Calculated properties

## HCOO(a) → HCO(a) + O(a) on the Ru(101̄5) facet
optB88-vdW//rev-vdW-DF2 results
remark: the same calculation in rev-vdW-DF2 missed its lab check; a much lower path may exist
transition-state energy relative to the adsorbed reactant: 1.22 eV